Calculated properties

Compound; System; Theory; Remark; Result
amorphous In-Ga-Zn oxide (In:Ga:Zn = 2:3:1); "O atom (bonded to 3 In and 1 Zn; 2.78 Å from the defect) at interstitial H (charge -1; as H on metal; nearest metals Ga at 1.7 Å, In at 1.9 Å, Ga at 2.8 Å, Ga at 3.0 Å and Ga at 3.0 Å)"; r2SCAN; "such values missed their lab check; a learned potential made the glass; usually not the lowest form at this charge"; "C_Q(¹⁷O) 2.97 MHz; EFG asymmetry parameter η 0.85"
amorphous Ga-Zn-O with Ga:Zn = 1:5; "O atom (bonded to 1 Ga and 2 Zn; 3.17 Å from the defect) at an O vacancy holding two H (charge +2; as one H on metal and a hydroxyl; the missing O was bonded to 1 Ga and 3 Zn; nearest metals Ga at 1.8 Å, Zn at 1.9 Å, Zn at 2.5 Å, Ga at 3.2 Å and Zn at 3.2 Å)"; LAK on r2SCAN geometries; "such values missed their lab check; a learned potential made the glass"; C_Q(¹⁷O) 3.49 MHz
amorphous In-Ga-Zn-O (In:Ga:Zn = 1:2:1); O atom (bonded to 2 Ga and 1 Zn at 1.83 to 1.90 Å), defect-free, quenched sample 7; r2SCAN with semicore states; "such values missed their lab check; a learned potential made the glass"; C_Q(¹⁷O) 5.84 MHz
Ga₂O₃ in the amorphous state; "O atom (bonded to 3 Ga; 2.74 Å from the defect) at interstitial H (charge -1; as H on metal; nearest metals Ga at 1.7 Å, Ga at 1.9 Å, Ga at 2.8 Å, Ga at 3.2 Å and Ga at 3.3 Å)"; HSE06 on r2SCAN geometries; "such values missed their lab check; a learned potential made the glass; usually not the lowest form at this charge"; C_Q(¹⁷O) 6.75 MHz
amorphous In-Ga-Zn-O (In:Ga:Zn = 2:1:3); "O atom (bonded to 2 In and 2 Zn; 3.43 Å from the defect) at interstitial H (charge -1; as a hydroxyl; nearest metals Zn at 2.5 Å, Zn at 2.6 Å, Zn at 2.6 Å, Ga at 2.7 Å and In at 2.7 Å)"; HSE06 on r2SCAN geometries; "such values missed their lab check; a learned potential made the glass; it may ionize in a larger cell; metals trap two of the electrons, and in HSE06 such forms are almost never as stable as charge +1; the sign means little, as η is near 1"; C_Q(¹⁷O) -2.42 MHz
amorphous In-Ga-Zn-O (In:Ga:Zn = 3:1:1); O atom (bonded to 1 In, 1 Ga and 2 Zn at 1.88 to 2.35 Å), defect-free, quenched sample 7; r2SCAN with semicore states; "such values missed their lab check; a learned potential made the glass"; C_Q(¹⁷O) -2.82 MHz
amorphous In-Ga-Zn-O (In:Ga:Zn = 1:3:6); O atom (bonded to 1 In, 1 Ga and 2 Zn at 1.94 to 2.27 Å), defect-free, quenched sample 5; r2SCAN with semicore states; "such values missed their lab check; a learned potential made the glass"; C_Q(¹⁷O) -2.54 MHz
amorphous In-Zn oxide (In:Zn = 2:1); "O atom (bonded to 2 In and 2 Zn; 2.80 Å from the defect) at interstitial H (charge -1; as H on metal; nearest metals In at 1.9 Å, In at 2.0 Å, Zn at 2.5 Å, Zn at 2.8 Å and In at 3.0 Å)"; LAK on r2SCAN geometries; "such values missed their lab check; a learned potential made the glass; usually not the lowest form at this charge"; C_Q(¹⁷O) 1.40 MHz
amorphous In-Ga oxide (In:Ga = 2:1); "O atom (bonded to 2 In and 1 Ga; 2.59 Å from the defect) at an O vacancy (charge 0; the missing O was bonded to 4 In; nearest metals In at 1.8 Å, In at 1.9 Å, In at 2.4 Å, In at 2.5 Å and Ga at 3.5 Å)"; LAK on r2SCAN geometries; "such values missed their lab check; a learned potential made the glass"; C_Q(¹⁷O) 5.66 MHz
amorphous In-Ga-O with In:Ga = 1:1; "O atom (bonded to 3 Ga; 2.92 Å from the defect) at an O vacancy holding one H (charge +1; as H on metal; the missing O was bonded to 3 Ga; nearest metals Ga at 1.7 Å, Ga at 2.0 Å, Ga at 2.3 Å, Ga at 3.3 Å and In at 3.5 Å)"; HSE06 on r2SCAN geometries; "such values missed their lab check; a learned potential made the glass"; C_Q(¹⁷O) 6.51 MHz
amorphous In-Zn oxide (In:Zn = 1:2); O atom (bonded to 2 In and 2 Zn at 1.89 to 2.13 Å), defect-free, quenched sample 7; LAK on r2SCAN geometries; "such values missed their lab check; a learned potential made the glass"; C_Q(¹⁷O) 2.28 MHz
amorphous Ga-Zn-O with Ga:Zn = 5:1; "O atom (bonded to 3 Ga; 2.74 Å from the defect) at an O vacancy holding two H (charge +2; as one H on metal and a hydroxyl; the missing O was bonded to 3 Ga; nearest metals Ga at 1.8 Å, Ga at 1.8 Å, Ga at 2.5 Å, Ga at 3.3 Å and Ga at 3.4 Å)"; LAK on r2SCAN geometries; "such values missed their lab check; a learned potential made the glass"; C_Q(¹⁷O) 4.92 MHz
amorphous In-Ga-O with In:Ga = 1:2; "O atom (bonded to 1 In and 2 Ga; 2.51 Å from the defect) at an O vacancy (charge +2; the missing O was bonded to 1 In and 2 Ga; nearest metals Ga at 1.7 Å, Ga at 2.0 Å, In at 2.5 Å, Ga at 3.0 Å and Ga at 3.0 Å)"; r2SCAN; "such values missed their lab check; a learned potential made the glass"; "C_Q(¹⁷O) 4.72 MHz; EFG asymmetry parameter η 0.83"
amorphous In-Ga-Zn-O (In:Ga:Zn = 1:3:2); "O atom (neighbours Ga at 1.81 Å (which has 5 O), Zn at 1.87 Å (5 O), Zn at 2.01 Å (4 O); 3.03 Å from the defect) at an O vacancy holding one H (charge +1; as H on metal; the missing O was bonded to 3 Ga; nearest metals Ga at 1.8 Å, Ga at 1.8 Å, Ga at 3.3 Å, Ga at 3.4 Å and Ga at 3.4 Å)"; LAK on r2SCAN geometries; "such values missed their lab check; a learned potential made the glass"; "C_Q(¹⁷O) -2.52 MHz; EFG asymmetry parameter η 0.61"
amorphous Ga-Zn-O with Ga:Zn = 2:1; "O atom (of a hydroxyl; neighbours Ga at 1.88 Å (which has 5 O), Zn at 2.01 Å (3 O); H at 0.969 Å; 0.97 Å from the defect) at interstitial H (charge -1; as a hydroxyl; nearest metals Ga at 2.4 Å, Zn at 2.5 Å, Zn at 3.1 Å, Ga at 3.1 Å and Zn at 3.2 Å)"; HSE06 on r2SCAN geometries; "such values missed their lab check; a learned potential made the glass; it may ionize in a larger cell; metals trap two of the electrons"; "C_Q(¹⁷O) -7.05 MHz; EFG asymmetry parameter η 0.80"
amorphous In-Ga-O with In:Ga = 3:1; "O atom (bonded to 4 In; 3.24 Å from the defect) at interstitial H (charge -1; as H on metal; nearest metals In at 1.8 Å, In at 2.0 Å, Ga at 2.9 Å, In at 3.1 Å and In at 3.3 Å)"; LAK on r2SCAN geometries; "such values missed their lab check; a learned potential made the glass; usually not the lowest form at this charge"; C_Q(¹⁷O) -0.78 MHz